First-principles data

According to PET-OMat-S (machine-learned potential), Pb2STe (Cm) has a volume of 31.3 A^3/atom.